Simulation summary

Formula & Symmetry & System & Method & Remark & Result \\
\hline
InTe & Fm-3m & -3% uniaxial strain along [001], other dimensions held & PBE+D3(BJ) & doubtful & strain-induced change in total energy 9.570 meV/atom \\
GeSi3O8 & Immm & under biaxial strain of -1.5% in the (001) plane & rigid-ion Morse (force field) & - & strain-induced change in total energy 8.485 meV/atom; mean in-plane stress σ∥ (positive = tensile) -10.80 GPa \\